| crystal | symmetry | theory | atomic volume [Å³/atom] |
|---|---|---|---|
| monoclinic S4 Sn1 Ta1 | P2/m | PBE+D3(BJ) | 21.3 |